Q: What does DFT-r2SCAN give for Cs1 O8 P3 (space group P1)?
A: The E$_{f}$ is -2.26 eV atom⁻¹.

Q: What does DFT-r2SCAN give for Cu3 O12 Ra4 Te1 (space group R-3m)?
A: The E$_{f}$ is -1.67 eV atom⁻¹.

Q: What does DFT-r2SCAN give for lithium osmate (LiOsO$_{3}$) (space group P6$_{3}$)?
A: The E$_{f}$ is -1.47 eV atom⁻¹.

Q: What does DFT-PBE give for Bi3 Cd4 Na1 (space group R-3m)?
A: The E$_{f}$ is -0.07 eV atom⁻¹.